{"formula": "YSc2Te", "sg": "Cmcm", "xc": "r2SCAN meta-GGA", "enthalpy of formation [eV atom⁻¹]": -0.7}
{"formula": "AlLa₃Te₆", "sg": "No. 36", "xc": "HSE06 hybrid DFT", "enthalpy of formation [eV atom⁻¹]": -1.5}